Calculated properties

Crystal  Case  Functional  Remark  Binding energy per atom against isolated adatoms (positive if bound) [eV]  Energy to detach one atom as an isolated adatom [eV]
Bi4 cluster adsorbed on Si(111) with 1 ML H (H to top Si atom ratio of 1:1)  most stable configuration found, no reaction with the surface  r²SCAN+rVV10  this method missed its lab check; rests on an intact structure that is metastable against reacting with the surface  1.89  3.27